DFT results

CaCuF4 (space group #140), element: Cu | r2SCAN+U+V | mean U by linear response in r2SCAN: 6.33 eV | mean V to the ligands by linear response in r2SCAN: 1.84 eV